First-principles data

compound & system & theory & remark & result \\
\hline
bare Mo(110) surface & reaction [C2H5O]* + HfCl4 → Cl* + [C2H5O]HfCl3 at a full inhibitor layer of ethanol (bound by EtOH → C2H5O* + ½ H2; 5.9 per nm²), 1.54 nm² supercell & r²SCAN+rVV10 & - & atoms-in-molecules (AIM) charge of the reacting Mo atom at the transition state 0.32 e; atoms-in-molecules (AIM) charge of the reacting O atom at the transition state -1.21 e; atoms-in-molecules (AIM) charge of the reacting Hf atom at the transition state 2.47 e; atoms-in-molecules (AIM) charge of the reacting Cl atom at the transition state -0.71 e \\
amorphous SiO₂ with 4.1×10¹⁴ OH/cm² & reaction O-H* + MoCl5 → O-MoCl4* + HCl at a full inhibitor layer of trimethoxy(propyl)silane (bound by Si(nPr)(OMe)3 + H* → SiC5H13O2* + CH4O; 2.8 per nm²), less one molecule per cell,, 1.45 nm² supercell & r²SCAN+rVV10 & one patch of a glass that a learned potential made; the slab has a lower form & atoms-in-molecules (AIM) charge of the reacting Mo atom at the transition state 2.21 e; atoms-in-molecules (AIM) charge of the reacting Cl atom at the transition state -0.48 e \\